r2SCAN+rVV10 run on amorphous WO3 with 4.1 OH per nm² (a model of tungsten's native oxide), carrying the product of O-H* + Mo(cht)(CO)3 → O-Mo(CO)3(cht·H)*, reaction Mo(CO)3(cht·H)* + H2 → MoH(CO)3* + cht·H2, 1.46 nm² cell (remark: not checked against measurements; one patch of a glass that a learned potential made; other bonds change too; the precursor's own reaction is doubtful) finished: energy change of reaction from isolated reactants to adsorbed products = -0.32 eV, ΔE_r for non-interacting reactants going to non-interacting products = 0.66 eV, energy of desorption of the volatile product = 0.98 eV
HSE06-D3(BJ)//r2SCAN+rVV10 run on Si0.5Ge0.5(100), with OH on each dimer's Si and H on its Ge, on alternate sides of the row, reaction O-H* + MoO2Cl2 → O-MoOCl2(OH)*, 1.22 nm² cell (remark: not checked against measurements; its electronic state is in doubt; one random arrangement of the alloy) finished: energy change of reaction from isolated reactants to adsorbed products = -0.90 eV